Relaxed structures from a DFT study of the reaction SiHCl3(g) → SiCl3* + H* (dissociative adsorption) at facing atoms of two dimer rows (bare Si and bare Si) on clean Si(001)-2×1

They can include metastable forms, forms that only their symmetry keeps from distorting, and reference structures, such as a clean host or a free molecule. Many lattices were held, and may come from another functional. Learned potentials proposed many of the starting structures, and made any amorphous part.

A slab (3 Cl, 33 H and 113 Si atoms), relaxed in r2SCAN+rVV10 with the first 64 atoms held:
149
Lattice="15.3748 0 0 0 15.3748 0 0 0 25" pbc="T T F"
H 1.922 0.789 6
H 5.766 0.789 6
H 9.609 0.789 6
H 13.453 0.789 6
H 1.922 3.055 6
H 5.766 3.055 6
H 9.609 3.055 6
H 13.453 3.055 6
H 1.922 4.633 6
H 5.766 4.633 6
H 9.609 4.633 6
H 13.453 4.633 6
H 1.922 6.899 6
H 5.766 6.899 6
H 9.609 6.899 6
H 13.453 6.899 6
H 1.922 8.476 6
H 5.766 8.476 6
H 9.609 8.476 6
H 13.453 8.476 6
H 1.922 10.742 6
H 5.766 10.742 6
H 9.609 10.742 6
H 13.453 10.742 6
H 1.922 12.32 6
H 5.766 12.32 6
H 9.609 12.32 6
H 13.453 12.32 6
H 1.922 14.586 6
H 5.766 14.586 6
H 9.609 14.586 6
H 13.453 14.586 6
Si 1.922 1.922 6.968
Si 5.766 1.922 6.968
Si 9.609 1.922 6.968
Si 13.453 1.922 6.968
Si 1.922 5.766 6.968
Si 5.766 5.766 6.968
Si 9.609 5.766 6.968
Si 13.453 5.766 6.968
Si 1.922 9.609 6.968
Si 5.766 9.609 6.968
Si 9.609 9.609 6.968
Si 13.453 9.609 6.968
Si 1.922 13.453 6.968
Si 5.766 13.453 6.968
Si 9.609 13.453 6.968
Si 13.453 13.453 6.968
Si 0 1.922 8.327
Si 3.844 1.922 8.327
Si 7.687 1.922 8.327
Si 11.531 1.922 8.327
Si 0 5.766 8.327
Si 3.844 5.766 8.327
Si 7.687 5.766 8.327
Si 11.531 5.766 8.327
Si 0 9.609 8.327
Si 3.844 9.609 8.327
Si 7.687 9.609 8.327
Si 11.531 9.609 8.327
Si 0 13.453 8.327
Si 3.844 13.453 8.327
Si 7.687 13.453 8.327
Si 11.531 13.453 8.327
Si 3.858 0 9.687
Si 7.627 0 9.68
Si 11.551 0.001 9.686
Si 15.311 0 9.682
Si 3.901 3.844 9.685
Si 7.662 3.844 9.685
Si 11.587 3.841 9.677
Si 15.354 3.84 9.679
Si 3.874 7.687 9.68
Si 7.627 7.688 9.682
Si 11.546 7.688 9.686
Si 15.328 7.688 9.683
Si 3.9 11.53 9.684
Si 7.663 11.53 9.685
Si 11.589 11.532 9.676
Si 15.355 11.534 9.679
Si 1.886 -0.001 10.943
Si 9.582 0.003 10.937
Si 1.939 3.837 10.94
Si 9.634 3.844 10.934
Si 1.912 7.686 10.94
Si 9.579 7.692 10.946
Si 1.94 11.538 10.94
Si 9.636 11.533 10.932
Si 5.741 -0.001 11.136
Si 5.787 3.848 11.146
Si 13.476 3.831 11.127
Si 5.747 7.686 11.145
Si 13.435 7.688 11.129
Si 5.786 11.524 11.146
Si 13.477 11.542 11.127
Si 13.429 15.372 11.146
Si 1.923 1.919 12.271
Si 9.611 1.926 12.263
Si 1.984 5.762 12.259
Si 9.611 5.763 12.263
Si 1.981 9.612 12.256
Si 9.61 9.618 12.268
Si 1.925 13.455 12.273
Si 9.618 13.455 12.253
Si 5.772 1.918 12.545
Si 13.434 5.758 12.521
Si 13.428 9.617 12.523
Si 5.774 13.453 12.54
Si 13.455 1.922 12.555
Si 5.751 5.767 12.559
Si 5.753 9.605 12.561
Si 13.452 13.449 12.555
Si 0.108 1.805 13.815
Si 7.797 1.808 13.801
Si 3.747 2.023 13.797
Si 11.425 2.025 13.799
Si 11.424 5.652 13.796
Si 0.095 5.75 13.755
Si 3.727 5.757 13.823
Si 7.79 5.861 13.791
Si 7.795 9.506 13.79
Si 0.093 9.621 13.751
Si 3.725 9.617 13.818
Si 11.419 9.736 13.806
Si 11.421 13.33 13.801
Si 3.753 13.357 13.795
Si 7.812 13.544 13.771
Si 0.107 13.569 13.813
Si 2.863 0.002 14.535
Si 1.082 3.789 14.531
Si 8.678 3.838 14.536
Si 1.147 7.686 14.513
Si 10.558 7.692 14.52
Si 1.076 11.583 14.528
Si 10.544 15.364 14.521
Si 8.646 11.524 14.607
Si 3.285 3.867 15.221
Si 3.336 7.688 15.174
Si 8.337 7.681 15.224
Si 3.28 11.51 15.209
Si 8.324 15.354 15.237
Si 10.906 3.84 15.258
Si 10.917 11.534 15.298
Si 0.639 15.373 15.263
H 5.708 9.52 16.57
Cl 7.265 11.886 17.135
Si 6.207 10.221 17.758
Cl 7.449 9.05 18.839
Cl 4.696 10.867 18.932

A slab (3 Cl, 33 H and 113 Si atoms), relaxed in r2SCAN+rVV10 with the first 64 atoms held:
149
Lattice="15.3748 0 0 0 15.3748 0 0 0 25" pbc="T T F"
H 1.922 0.789 6
H 5.766 0.789 6
H 9.609 0.789 6
H 13.453 0.789 6
H 1.922 3.055 6
H 5.766 3.055 6
H 9.609 3.055 6
H 13.453 3.055 6
H 1.922 4.633 6
H 5.766 4.633 6
H 9.609 4.633 6
H 13.453 4.633 6
H 1.922 6.899 6
H 5.766 6.899 6
H 9.609 6.899 6
H 13.453 6.899 6
H 1.922 8.476 6
H 5.766 8.476 6
H 9.609 8.476 6
H 13.453 8.476 6
H 1.922 10.742 6
H 5.766 10.742 6
H 9.609 10.742 6
H 13.453 10.742 6
H 1.922 12.32 6
H 5.766 12.32 6
H 9.609 12.32 6
H 13.453 12.32 6
H 1.922 14.586 6
H 5.766 14.586 6
H 9.609 14.586 6
H 13.453 14.586 6
Si 1.922 1.922 6.968
Si 5.766 1.922 6.968
Si 9.609 1.922 6.968
Si 13.453 1.922 6.968
Si 1.922 5.766 6.968
Si 5.766 5.766 6.968
Si 9.609 5.766 6.968
Si 13.453 5.766 6.968
Si 1.922 9.609 6.968
Si 5.766 9.609 6.968
Si 9.609 9.609 6.968
Si 13.453 9.609 6.968
Si 1.922 13.453 6.968
Si 5.766 13.453 6.968
Si 9.609 13.453 6.968
Si 13.453 13.453 6.968
Si 0 1.922 8.327
Si 3.844 1.922 8.327
Si 7.687 1.922 8.327
Si 11.531 1.922 8.327
Si 0 5.766 8.327
Si 3.844 5.766 8.327
Si 7.687 5.766 8.327
Si 11.531 5.766 8.327
Si 0 9.609 8.327
Si 3.844 9.609 8.327
Si 7.687 9.609 8.327
Si 11.531 9.609 8.327
Si 0 13.453 8.327
Si 3.844 13.453 8.327
Si 7.687 13.453 8.327
Si 11.531 13.453 8.327
Si 3.859 0 9.687
Si 7.624 0 9.681
Si 11.544 0 9.688
Si 15.308 0 9.682
Si 3.901 3.847 9.689
Si 7.672 3.84 9.679
Si 11.587 3.841 9.676
Si 15.361 3.844 9.686
Si 3.879 7.687 9.677
Si 7.633 7.687 9.679
Si 11.543 7.687 9.682
Si 15.321 7.687 9.679
Si 3.897 11.528 9.69
Si 7.669 11.534 9.68
Si 11.582 11.534 9.677
Si 15.356 11.533 9.684
Si 1.887 0.003 10.939
Si 9.637 3.84 10.936
Si 1.909 7.689 10.922
Si 9.582 7.686 10.946
Si 9.633 11.528 10.94
Si 9.575 15.372 10.944
Si 1.944 3.85 10.963
Si 1.937 11.533 10.96
Si 13.424 0.001 11.145
Si 5.799 3.837 11.132
Si 13.475 3.83 11.125
Si 5.755 7.688 11.137
Si 13.429 7.688 11.125
Si 5.795 11.533 11.136
Si 13.471 11.546 11.124
Si 5.74 15.372 11.141
Si 1.926 1.917 12.277
Si 9.612 1.922 12.265
Si 1.984 5.797 12.277
Si 9.617 5.759 12.265
Si 1.972 9.587 12.269
Si 9.606 9.608 12.27
Si 9.605 13.447 12.268
Si 1.919 13.464 12.28
Si 5.777 1.919 12.546
Si 5.788 5.755 12.53
Si 13.417 5.756 12.515
Si 5.781 9.617 12.538
Si 13.407 9.619 12.514
Si 5.773 13.451 12.548
Si 13.449 1.924 12.556
Si 13.443 13.454 12.554
Si 0.105 1.809 13.812
Si 7.8 1.813 13.805
Si 3.753 2.017 13.801
Si 11.421 2.029 13.805
Si 3.783 5.724 13.786
Si 11.421 5.652 13.805
Si 0.068 5.759 13.754
Si 7.799 5.858 13.789
Si 7.79 9.505 13.801
Si 0.054 9.627 13.751
Si 3.764 9.649 13.776
Si 11.413 9.723 13.806
Si 11.416 13.341 13.806
Si 3.748 13.355 13.803
Si 7.796 13.548 13.808
Si 0.094 13.58 13.81
Si 2.864 -0.001 14.547
Si 1.081 3.801 14.519
Si 8.683 3.839 14.543
Si 1.052 7.697 14.548
Si 10.521 7.686 14.508
Si 1.063 11.587 14.508
Si 10.536 15.372 14.531
Si 8.673 11.521 14.559
Si 3.386 7.683 15.019
Si 3.281 3.872 15.206
Si 8.288 7.678 15.228
Si 3.255 11.5 15.195
Si 0.634 0.005 15.264
Si 10.911 3.84 15.271
Si 10.908 11.532 15.277
Si 8.315 15.369 15.256
H 5.773 7.666 15.582
Si 4.905 7.949 16.861
Cl 5.935 9.775 17.101
Cl 5.699 6.291 17.827
Cl 3.375 8.405 18.286

A slab (3 Cl, 33 H and 113 Si atoms), relaxed in r2SCAN+rVV10 with the first 64 atoms held:
149
Lattice="15.3748 0 0 0 15.3748 0 0 0 25" pbc="T T F"
H 1.922 0.789 6
H 5.766 0.789 6
H 9.609 0.789 6
H 13.453 0.789 6
H 1.922 3.055 6
H 5.766 3.055 6
H 9.609 3.055 6
H 13.453 3.055 6
H 1.922 4.633 6
H 5.766 4.633 6
H 9.609 4.633 6
H 13.453 4.633 6
H 1.922 6.899 6
H 5.766 6.899 6
H 9.609 6.899 6
H 13.453 6.899 6
H 1.922 8.476 6
H 5.766 8.476 6
H 9.609 8.476 6
H 13.453 8.476 6
H 1.922 10.742 6
H 5.766 10.742 6
H 9.609 10.742 6
H 13.453 10.742 6
H 1.922 12.32 6
H 5.766 12.32 6
H 9.609 12.32 6
H 13.453 12.32 6
H 1.922 14.586 6
H 5.766 14.586 6
H 9.609 14.586 6
H 13.453 14.586 6
Si 1.922 1.922 6.968
Si 5.766 1.922 6.968
Si 9.609 1.922 6.968
Si 13.453 1.922 6.968
Si 1.922 5.766 6.968
Si 5.766 5.766 6.968
Si 9.609 5.766 6.968
Si 13.453 5.766 6.968
Si 1.922 9.609 6.968
Si 5.766 9.609 6.968
Si 9.609 9.609 6.968
Si 13.453 9.609 6.968
Si 1.922 13.453 6.968
Si 5.766 13.453 6.968
Si 9.609 13.453 6.968
Si 13.453 13.453 6.968
Si 0 1.922 8.327
Si 3.844 1.922 8.327
Si 7.687 1.922 8.327
Si 11.531 1.922 8.327
Si 0 5.766 8.327
Si 3.844 5.766 8.327
Si 7.687 5.766 8.327
Si 11.531 5.766 8.327
Si 0 9.609 8.327
Si 3.844 9.609 8.327
Si 7.687 9.609 8.327
Si 11.531 9.609 8.327
Si 0 13.453 8.327
Si 3.844 13.453 8.327
Si 7.687 13.453 8.327
Si 11.531 13.453 8.327
Si 3.859 0 9.687
Si 7.624 0 9.681
Si 11.544 0 9.688
Si 15.309 0 9.683
Si 3.902 3.848 9.689
Si 7.672 3.84 9.679
Si 11.587 3.84 9.676
Si 15.362 3.843 9.686
Si 3.879 7.687 9.678
Si 7.634 7.687 9.679
Si 11.542 7.687 9.682
Si 15.32 7.687 9.678
Si 3.898 11.527 9.69
Si 7.669 11.534 9.68
Si 11.582 11.534 9.677
Si 15.356 11.533 9.684
Si 1.887 0.003 10.941
Si 9.637 3.839 10.937
Si 1.908 7.689 10.922
Si 9.582 7.685 10.948
Si 9.633 11.528 10.941
Si 9.574 15.371 10.944
Si 1.945 3.849 10.962
Si 1.937 11.534 10.959
Si 13.424 0.001 11.145
Si 5.8 3.838 11.133
Si 13.476 3.829 11.124
Si 5.756 7.688 11.138
Si 13.429 7.688 11.125
Si 5.796 11.533 11.136
Si 13.471 11.547 11.124
Si 5.74 15.373 11.142
Si 1.928 1.918 12.277
Si 9.613 1.92 12.265
Si 1.984 5.796 12.277
Si 9.618 5.757 12.267
Si 1.971 9.588 12.267
Si 9.606 9.608 12.272
Si 9.605 13.447 12.268
Si 1.921 13.464 12.281
Si 5.778 1.92 12.547
Si 5.791 5.756 12.531
Si 13.416 5.756 12.514
Si 5.784 9.617 12.539
Si 13.406 9.62 12.512
Si 5.775 13.451 12.549
Si 13.45 1.924 12.556
Si 13.443 13.454 12.554
Si 0.106 1.81 13.812
Si 7.802 1.813 13.804
Si 3.754 2.02 13.803
Si 11.421 2.028 13.806
Si 3.784 5.722 13.784
Si 11.423 5.652 13.805
Si 0.065 5.759 13.755
Si 7.8 5.861 13.794
Si 7.792 9.505 13.806
Si 0.052 9.626 13.752
Si 3.764 9.649 13.772
Si 11.415 9.723 13.806
Si 11.416 13.343 13.807
Si 3.751 13.354 13.804
Si 7.796 13.55 13.81
Si 0.095 13.58 13.811
Si 2.868 0 14.546
Si 1.081 3.803 14.52
Si 8.684 3.841 14.544
Si 1.049 7.698 14.547
Si 10.524 7.686 14.508
Si 1.06 11.585 14.507
Si 10.533 15.373 14.533
Si 8.675 11.523 14.559
Si 3.382 7.683 15.013
Si 3.281 3.874 15.21
Si 8.294 7.681 15.234
Si 3.252 11.497 15.192
Si 0.639 0.006 15.261
Si 10.913 3.84 15.271
Si 10.91 11.533 15.277
Si 8.312 15.371 15.261
H 5.769 7.669 15.592
Si 4.89 7.981 16.856
Cl 5.931 9.807 17.068
Cl 5.667 6.344 17.869
Cl 3.345 8.485 18.251

A slab (3 Cl, 33 H and 113 Si atoms), relaxed in r2SCAN+rVV10 with the first 64 atoms held:
149
Lattice="15.3748 0 0 0 15.3748 0 0 0 25" pbc="T T F"
H 1.922 0.789 6
H 5.766 0.789 6
H 9.609 0.789 6
H 13.453 0.789 6
H 1.922 3.055 6
H 5.766 3.055 6
H 9.609 3.055 6
H 13.453 3.055 6
H 1.922 4.633 6
H 5.766 4.633 6
H 9.609 4.633 6
H 13.453 4.633 6
H 1.922 6.899 6
H 5.766 6.899 6
H 9.609 6.899 6
H 13.453 6.899 6
H 1.922 8.476 6
H 5.766 8.476 6
H 9.609 8.476 6
H 13.453 8.476 6
H 1.922 10.742 6
H 5.766 10.742 6
H 9.609 10.742 6
H 13.453 10.742 6
H 1.922 12.32 6
H 5.766 12.32 6
H 9.609 12.32 6
H 13.453 12.32 6
H 1.922 14.586 6
H 5.766 14.586 6
H 9.609 14.586 6
H 13.453 14.586 6
Si 1.922 1.922 6.968
Si 5.766 1.922 6.968
Si 9.609 1.922 6.968
Si 13.453 1.922 6.968
Si 1.922 5.766 6.968
Si 5.766 5.766 6.968
Si 9.609 5.766 6.968
Si 13.453 5.766 6.968
Si 1.922 9.609 6.968
Si 5.766 9.609 6.968
Si 9.609 9.609 6.968
Si 13.453 9.609 6.968
Si 1.922 13.453 6.968
Si 5.766 13.453 6.968
Si 9.609 13.453 6.968
Si 13.453 13.453 6.968
Si 0 1.922 8.327
Si 3.844 1.922 8.327
Si 7.687 1.922 8.327
Si 11.531 1.922 8.327
Si 0 5.766 8.327
Si 3.844 5.766 8.327
Si 7.687 5.766 8.327
Si 11.531 5.766 8.327
Si 0 9.609 8.327
Si 3.844 9.609 8.327
Si 7.687 9.609 8.327
Si 11.531 9.609 8.327
Si 0 13.453 8.327
Si 3.844 13.453 8.327
Si 7.687 13.453 8.327
Si 11.531 13.453 8.327
Si 3.857 0 9.68
Si 7.618 0 9.681
Si 11.543 0 9.686
Si 15.308 0 9.676
Si 3.894 3.843 9.68
Si 7.664 3.847 9.692
Si 11.594 3.846 9.687
Si 15.365 3.84 9.678
Si 3.854 7.687 9.681
Si 7.62 7.687 9.679
Si 11.559 7.687 9.681
Si 15.322 7.688 9.675
Si 3.894 11.532 9.68
Si 7.665 11.527 9.692
Si 11.593 11.528 9.688
Si 15.366 11.535 9.678
Si 1.889 0 10.927
Si 9.569 -0.001 10.939
Si 1.893 7.687 10.942
Si 9.584 7.686 10.923
Si 9.639 3.844 10.954
Si 1.945 3.85 10.95
Si 1.945 11.526 10.95
Si 9.639 11.528 10.955
Si 5.733 0 11.14
Si 13.422 0 11.134
Si 5.779 3.839 11.137
Si 13.491 3.838 11.128
Si 5.735 7.687 11.135
Si 13.439 7.687 11.13
Si 5.779 11.535 11.136
Si 13.491 11.537 11.128
Si 1.915 1.914 12.253
Si 9.604 1.919 12.277
Si 1.931 5.768 12.267
Si 9.608 5.788 12.272
Si 1.931 9.607 12.265
Si 9.608 9.584 12.274
Si 1.916 13.461 12.255
Si 9.603 13.454 12.277
Si 13.466 1.92 12.54
Si 5.705 5.761 12.537
Si 13.517 5.76 12.526
Si 5.705 9.612 12.537
Si 13.516 9.615 12.526
Si 5.749 13.455 12.549
Si 13.467 13.455 12.539
Si 5.748 1.919 12.551
Si 0.112 1.814 13.792
Si 7.776 1.802 13.807
Si 3.72 2.024 13.798
Si 11.439 2.016 13.79
Si 11.489 5.643 13.759
Si 3.691 5.718 13.798
Si 7.741 5.793 13.761
Si 0.138 5.904 13.817
Si 0.139 9.471 13.815
Si 7.74 9.578 13.763
Si 3.69 9.656 13.796
Si 11.49 9.734 13.761
Si 3.722 13.355 13.798
Si 11.439 13.361 13.789
Si 0.111 13.563 13.793
Si 7.775 13.569 13.807
Si 2.831 0.001 14.538
Si 10.546 0.001 14.54
Si 8.69 3.811 14.534
Si 0.988 3.855 14.501
Si 10.777 7.689 14.543
Si 0.986 11.52 14.498
Si 8.689 11.56 14.532
Si 3.067 7.687 14.951
Si 8.439 7.685 14.975
Si 10.919 3.845 15.223
Si 3.197 3.858 15.204
Si 3.195 11.518 15.198
Si 10.917 11.532 15.222
Si 0.604 0.001 15.258
Si 0.642 7.688 15.335
Si 8.321 15.373 15.263
H 8.137 7.684 16.426
Si 4.32 7.688 16.932
Cl 5.587 6.056 17.028
Cl 5.588 9.32 17.025
Cl 3.216 7.69 18.648

A slab (3 Cl, 33 H and 113 Si atoms), relaxed in r2SCAN+rVV10 with the first 64 atoms held:
149
Lattice="15.3748 0 0 0 15.3748 0 0 0 25" pbc="T T F"
H 1.922 0.789 6
H 5.766 0.789 6
H 9.609 0.789 6
H 13.453 0.789 6
H 1.922 3.055 6
H 5.766 3.055 6
H 9.609 3.055 6
H 13.453 3.055 6
H 1.922 4.633 6
H 5.766 4.633 6
H 9.609 4.633 6
H 13.453 4.633 6
H 1.922 6.899 6
H 5.766 6.899 6
H 9.609 6.899 6
H 13.453 6.899 6
H 1.922 8.476 6
H 5.766 8.476 6
H 9.609 8.476 6
H 13.453 8.476 6
H 1.922 10.742 6
H 5.766 10.742 6
H 9.609 10.742 6
H 13.453 10.742 6
H 1.922 12.32 6
H 5.766 12.32 6
H 9.609 12.32 6
H 13.453 12.32 6
H 1.922 14.586 6
H 5.766 14.586 6
H 9.609 14.586 6
H 13.453 14.586 6
Si 1.922 1.922 6.968
Si 5.766 1.922 6.968
Si 9.609 1.922 6.968
Si 13.453 1.922 6.968
Si 1.922 5.766 6.968
Si 5.766 5.766 6.968
Si 9.609 5.766 6.968
Si 13.453 5.766 6.968
Si 1.922 9.609 6.968
Si 5.766 9.609 6.968
Si 9.609 9.609 6.968
Si 13.453 9.609 6.968
Si 1.922 13.453 6.968
Si 5.766 13.453 6.968
Si 9.609 13.453 6.968
Si 13.453 13.453 6.968
Si 0 1.922 8.327
Si 3.844 1.922 8.327
Si 7.687 1.922 8.327
Si 11.531 1.922 8.327
Si 0 5.766 8.327
Si 3.844 5.766 8.327
Si 7.687 5.766 8.327
Si 11.531 5.766 8.327
Si 0 9.609 8.327
Si 3.844 9.609 8.327
Si 7.687 9.609 8.327
Si 11.531 9.609 8.327
Si 0 13.453 8.327
Si 3.844 13.453 8.327
Si 7.687 13.453 8.327
Si 11.531 13.453 8.327
Si 3.86 0 9.685
Si 7.626 0 9.68
Si 11.55 0.002 9.684
Si 15.311 0 9.682
Si 3.902 3.842 9.683
Si 7.669 3.843 9.682
Si 11.591 3.842 9.678
Si 15.357 3.841 9.68
Si 3.864 7.687 9.685
Si 7.624 7.688 9.683
Si 11.547 7.688 9.687
Si 15.324 7.688 9.688
Si 3.903 11.531 9.682
Si 7.67 11.532 9.682
Si 11.592 11.532 9.676
Si 15.357 11.533 9.68
Si 1.889 -0.001 10.94
Si 9.582 0.006 10.936
Si 1.945 3.842 10.941
Si 9.638 3.845 10.936
Si 9.578 7.692 10.944
Si 1.946 11.535 10.938
Si 9.64 11.533 10.934
Si 1.904 7.686 10.953
Si 5.74 0 11.137
Si 5.793 3.838 11.137
Si 13.478 3.835 11.129
Si 5.74 7.686 11.144
Si 13.431 7.688 11.139
Si 5.794 11.535 11.136
Si 13.478 11.538 11.129
Si 13.426 15.373 11.143
Si 1.921 1.92 12.263
Si 9.61 1.926 12.266
Si 1.955 5.76 12.269
Si 9.61 5.765 12.263
Si 1.953 9.615 12.263
Si 9.61 9.617 12.267
Si 1.925 13.454 12.265
Si 9.62 13.458 12.252
Si 5.77 1.916 12.549
Si 5.765 5.755 12.546
Si 13.438 5.755 12.534
Si 5.768 9.618 12.547
Si 13.43 9.62 12.535
Si 13.453 13.448 12.549
Si 5.771 13.456 12.544
Si 13.455 1.922 12.55
Si 0.108 1.803 13.805
Si 7.796 1.805 13.806
Si 3.739 2.017 13.794
Si 11.427 2.028 13.799
Si 3.743 5.66 13.796
Si 11.421 5.654 13.799
Si 0.099 5.776 13.764
Si 7.791 5.857 13.792
Si 7.795 9.506 13.794
Si 0.096 9.598 13.756
Si 3.74 9.719 13.789
Si 11.416 9.732 13.809
Si 11.424 13.332 13.799
Si 3.744 13.36 13.797
Si 7.812 13.549 13.771
Si 0.107 13.573 13.801
Si 2.844 0 14.533
Si 1.04 3.795 14.546
Si 8.678 3.834 14.541
Si 10.546 7.69 14.524
Si 1.038 11.579 14.537
Si 10.554 15.367 14.525
Si 8.658 11.528 14.581
Si 3.131 7.691 14.785
Si 0.829 7.69 14.891
Si 3.259 3.833 15.247
Si 8.322 7.679 15.231
Si 3.256 11.542 15.245
Si 8.331 15.353 15.242
Si 0.619 -0.002 15.266
Si 10.906 3.84 15.261
Si 10.911 11.536 15.292
H 5.748 9.433 16.598
Cl 7.013 11.974 17.111
Si 6.175 10.212 17.767
Cl 7.568 9.21 18.838
Cl 4.598 10.648 18.955

A slab (3 Cl, 33 H and 113 Si atoms), relaxed in r2SCAN+rVV10 with the first 64 atoms held:
149
Lattice="15.3748 0 0 0 15.3748 0 0 0 25" pbc="T T F"
H 1.922 0.789 6
H 5.766 0.789 6
H 9.609 0.789 6
H 13.453 0.789 6
H 1.922 3.055 6
H 5.766 3.055 6
H 9.609 3.055 6
H 13.453 3.055 6
H 1.922 4.633 6
H 5.766 4.633 6
H 9.609 4.633 6
H 13.453 4.633 6
H 1.922 6.899 6
H 5.766 6.899 6
H 9.609 6.899 6
H 13.453 6.899 6
H 1.922 8.476 6
H 5.766 8.476 6
H 9.609 8.476 6
H 13.453 8.476 6
H 1.922 10.742 6
H 5.766 10.742 6
H 9.609 10.742 6
H 13.453 10.742 6
H 1.922 12.32 6
H 5.766 12.32 6
H 9.609 12.32 6
H 13.453 12.32 6
H 1.922 14.586 6
H 5.766 14.586 6
H 9.609 14.586 6
H 13.453 14.586 6
Si 1.922 1.922 6.968
Si 5.766 1.922 6.968
Si 9.609 1.922 6.968
Si 13.453 1.922 6.968
Si 1.922 5.766 6.968
Si 5.766 5.766 6.968
Si 9.609 5.766 6.968
Si 13.453 5.766 6.968
Si 1.922 9.609 6.968
Si 5.766 9.609 6.968
Si 9.609 9.609 6.968
Si 13.453 9.609 6.968
Si 1.922 13.453 6.968
Si 5.766 13.453 6.968
Si 9.609 13.453 6.968
Si 13.453 13.453 6.968
Si 0 1.922 8.327
Si 3.844 1.922 8.327
Si 7.687 1.922 8.327
Si 11.531 1.922 8.327
Si 0 5.766 8.327
Si 3.844 5.766 8.327
Si 7.687 5.766 8.327
Si 11.531 5.766 8.327
Si 0 9.609 8.327
Si 3.844 9.609 8.327
Si 7.687 9.609 8.327
Si 11.531 9.609 8.327
Si 0 13.453 8.327
Si 3.844 13.453 8.327
Si 7.687 13.453 8.327
Si 11.531 13.453 8.327
Si 3.86 0 9.685
Si 7.621 0 9.68
Si 11.543 0 9.684
Si 15.309 0 9.677
Si 3.898 3.844 9.684
Si 7.669 3.843 9.685
Si 11.584 3.843 9.684
Si 15.36 3.842 9.684
Si 3.87 7.687 9.681
Si 7.636 7.687 9.682
Si 11.554 7.687 9.677
Si 15.321 7.687 9.677
Si 3.897 11.531 9.685
Si 7.669 11.532 9.685
Si 11.583 11.532 9.684
Si 15.36 11.533 9.684
Si 1.888 -0.001 10.931
Si 9.573 -0.001 10.938
Si 1.902 7.688 10.932
Si 9.594 7.687 10.937
Si 1.946 3.846 10.954
Si 9.631 3.847 10.954
Si 1.945 11.529 10.955
Si 9.631 11.527 10.955
Si 5.739 -0.001 11.142
Si 13.424 -0.001 11.134
Si 5.79 3.835 11.135
Si 13.479 3.836 11.128
Si 5.751 7.687 11.138
Si 13.435 7.687 11.127
Si 5.79 11.538 11.135
Si 13.479 11.538 11.128
Si 1.919 1.913 12.265
Si 9.608 1.917 12.268
Si 1.955 5.778 12.265
Si 9.639 5.777 12.269
Si 1.955 9.597 12.264
Si 9.639 9.596 12.269
Si 1.918 13.462 12.268
Si 9.606 13.456 12.27
Si 13.455 1.918 12.542
Si 5.761 5.755 12.536
Si 13.442 5.76 12.524
Si 5.761 9.618 12.538
Si 13.442 9.614 12.524
Si 13.454 13.456 12.542
Si 5.769 1.918 12.555
Si 5.768 13.455 12.554
Si 0.102 1.795 13.8
Si 7.797 1.803 13.812
Si 3.737 2.013 13.799
Si 11.431 2.017 13.793
Si 3.735 5.693 13.784
Si 11.431 5.694 13.788
Si 0.099 5.807 13.756
Si 7.796 5.803 13.768
Si 0.099 9.568 13.755
Si 7.797 9.568 13.769
Si 3.735 9.679 13.784
Si 11.431 9.679 13.787
Si 3.736 13.362 13.801
Si 11.431 13.358 13.793
Si 0.1 13.58 13.8
Si 7.795 13.567 13.814
Si 2.835 0 14.549
Si 10.547 0 14.537
Si 1.017 3.807 14.514
Si 8.726 3.809 14.532
Si 1.015 11.568 14.515
Si 8.726 11.562 14.532
Si 3.214 7.686 14.938
Si 10.881 7.686 14.885
Si 0.812 7.687 14.97
Si 8.504 7.684 15.006
Si 10.942 3.849 15.22
Si 3.221 3.851 15.207
Si 3.22 11.522 15.206
Si 10.942 11.524 15.218
Si 0.605 0.001 15.279
Si 8.324 15.373 15.27
H 7.986 7.68 16.398
Si 4.242 7.696 17.044
Cl 5.487 9.322 17.219
Cl 5.446 6.048 17.271
Cl 2.932 7.74 18.609
